Computed values

compound; case; functional; remark; result
β-phase Si3N4(0001) at coverages of 6.0 NH2 nm⁻² and 6.0 NH nm⁻²; reaction N-H* + AlBr3 → N-AlBr2* + HBr (first ligand exchange), lateral cell size 1.50 nm²; HSE06-D3(BJ)//r²SCAN+rVV10; "r2SCAN+rVV10 missed its lab check on barriers; a higher saddle may lie on the way; the saddle may be that of another motion"; "forward barrier from the adsorbed state 1.47 eV; ΔE_TS (vs. separated reactants) -1.12 eV; reverse barrier from an intermediate 0.40 eV; overall barrier E_b (biggest climb from any state to a downstream state, up to and including desorption) 1.85 eV"
hydroxylated α-cristobalite SiO2(101) (single silanols, 4.9 OH/nm²); "reaction Al-O-H* + TiCl4 → Al-O-TiCl3* + HCl (next cycle's ligand exchange; following O-H* + AlMe3 → O-AlMe2* + CH4 and then O-AlMe2* + H2O → O-AlMe(OH)* + CH4 and then O-AlMe(OH)* + H2O → O-Al(OH)2* + CH4; the grafted Al is bonded to one O and one OH of the surface), lateral cell size 1.63 nm²"; HSE06-D3(BJ)//r²SCAN+rVV10; "r2SCAN+rVV10 missed its lab check on barriers; the starting surface has a lower form"; "forward barrier from the adsorbed state 0.75 eV; ΔE_TS (vs. separated reactants) -0.44 eV; transition-state energy relative to the adsorbed products 0.43 eV; overall barrier E_b (biggest climb from any state to a downstream state, up to and including desorption) 0.75 eV"
I-terminated Si(100)-(2×1) (one I per dimer atom); etch step (*Si)2(*SiI)SiI + H2O(g) + H2O(g) → (*Si)2(*SiI)Si(OH) + HI(g) + H2O(g) (H2O replacing I, with a second H2O as the proton's relay), 1.18 nm² slab model; HSE06-D3(BJ)//r²SCAN+rVV10 with a CCSD(T) cluster correction; "r2SCAN+rVV10 missed its lab check on barriers; a higher saddle may lie on the way; includes the strain of a crowded layer"; "forward barrier from the adsorbed state 1.37 eV; ΔE_TS vs. isolated reactants 0.83 eV"
hydroxyl-covered (0001) face of hexagonal La2O3 with an areal density of 10.0 OH nm⁻²; "reaction O-Ta(NMe2)4* + H2O → O-Ta(NMe2)3(OH)* + HNMe2 (co-reactant's ligand exchange; following O-H* + Ta(NMe2)5 → O-Ta(NMe2)4* + HNMe2; the grafted Ta is bonded to one O of the surface), lateral cell area of 1.20 nm²"; RPBE//r²SCAN+rVV10; "r2SCAN+rVV10 missed its lab check on barriers; a higher saddle may lie on the way; the barrier may be largely the molecule's release from another site"; "E_a (relative to the adsorbed state) 0.88 eV; energy of the transition state above the separated reactants 0.61 eV; barrier for the back reaction of the adsorbed products 1.24 eV"
otherwise hydrogen-covered germanium (001)-(2×1) surface; "reaction CH2CH(CH3)2* → H* + CH2C(CH3)2(g) (β-hydride elimination; the group's β H atom goes to the Ge atom that bore the alkyl) at the two atoms of one dimer (Ge-CH2CH(CH3)2 and Ge-H), lateral cell area of 2.56 nm²"; HSE06-D3(BJ)//r²SCAN+rVV10 with a ωB97M-V cluster correction; not checked against measurements; "activation energy E_a 3.31 eV; barrier for the back reaction of the adsorbed products 2.20 eV"
(2×1)-reconstructed Si0.5Ge0.5(100) surface with each dimer atom terminated by one fluorine atom; etch step F2(g) → F (on a further Ge and a further Si) + F (on the site's neighbour Si), with the surface's Ge-Si parted (the first reaction of F2 near the Ge-Si back bond of (*Ge)(*Si)(*SiF)GeF), at a site with one Ge that starts bonded to F at 1.75, Si at 2.40, Si at 2.47 and Ge at 2.44 Å, 1.22 nm² cell; RPBE//r²SCAN+rVV10; "r2SCAN+rVV10 missed its lab check on barriers; another bond may react more easily; one random arrangement of the alloy; the saddle may be that of another motion"; "forward barrier from the adsorbed state -0.08 eV; ΔE_TS vs. isolated reactants 0.11 eV; activation energy of the reverse reaction 5.87 eV; overall activation energy (maximum energy increase from any state to any subsequent state) 0.19 eV"
hydroxylated m-HfO2(001) slab carrying 7.6 bridging OH groups per square nanometre; reaction O-H* + TiCl4 → O-TiCl3* + HCl (first ligand exchange), lateral cell size 1.06 nm²; rev-vdW-DF2//r²SCAN+rVV10; "r2SCAN+rVV10 missed its lab check on barriers; a lower path may exist"; "forward barrier from the adsorbed state 1.39 eV; ΔE_TS (vs. separated reactants) -0.42 eV; reverse barrier from an intermediate 1.30 eV"
In0.5Ga0.5As(110) (clean surface); etch step CHF3(g) → CHF2 (on 1 As) + F (on 1 Ga) (CHF3 breaking its C-F bond), 1.46 nm² slab model; rev-vdW-DF2//r²SCAN+rVV10; "not checked against measurements; the alloy is an ordered stand-in"; "forward barrier from the adsorbed state 1.15 eV; ΔE_TS vs. isolated reactants 0.92 eV; activation energy of the reverse reaction 1.58 eV; overall activation energy (maximum energy increase from any state to any subsequent state) 1.15 eV"
clean anatase TiO2(101) surface; "reaction SiH3* → SiH2* + H* (further dissociation; following SiH3(NiPr2) → SiH3* + NiPr2*; the grafted Si is bonded to one O of the surface), lateral cell area of 1.16 nm²"; HSE06-D3(BJ)//r²SCAN+rVV10; not checked against measurements; "activation energy E_a 0.95 eV; reverse reaction barrier 0.02 eV"
amorphous Ta2O5 with 4.7 OH groups per square nanometer; "reaction O-AlMe(OiPr)* + H2O → O-Al(OH)(OiPr)* + CH4 (co-reactant's ligand exchange; following O-H* + AlMe2(OiPr) → O-AlMe(OiPr)* + CH4; the grafted Al is bonded to one O and one OH of the surface), lateral cell area of 1.27 nm²"; r²SCAN+rVV10; "this method missed its lab check on barriers; one patch of a glass that a learned potential made"; "E_a (relative to the adsorbed state) 0.93 eV; energy of the transition state above the separated reactants 0.18 eV; reverse barrier from an intermediate 1.92 eV"
clean InAs (111)B substrate with the (2×2) surface structure; reaction Ga(CH3)3(g) → Ga(CH3)2* + CH3* (dissociative adsorption) at two atoms of one trimer (bare As and bare As), lateral cell area of 1.92 nm²; r²SCAN+rVV10; this method missed its lab check on barriers; "E_a (relative to the adsorbed state) 1.52 eV; energy of the transition state above the separated reactants 0.89 eV; overall activation energy, largest rise from any state to a later one 1.52 eV"
bare a-Al2O3; "etch step (*Br)(*O)(*OH)2AlBr2 → the surface without it + AlBr3(g) (AlBr3 leaving; once the site has reacted with 3 HBr), at the Al that starts bonded to O at 1.86, O at 1.92, O at 1.96, Br at 2.42, Br at 2.60 and Br at 2.65 Å, whose 1.92 Å bond breaks, whose 1.86 Å bond breaks, whose 1.96 Å bond breaks, 1.11 nm² cell"; r²SCAN+rVV10; "not checked against measurements; one patch of a glass that a learned potential made; the products lie above the transition state; the saddle covers only part of the step; the saddle may be that of another motion"; "reaction barrier 1.06 eV; max(E_later − E_earlier) over all pairs of states on the reaction pathway, desorption included 2.74 eV"